First-principles data

Q: What does r2SCAN give for the Σ61 (11 1 0)[001] symmetric tilt grain boundary in bcc Mo?
A: The shortest Mo-Mo distance is 2.55 Å.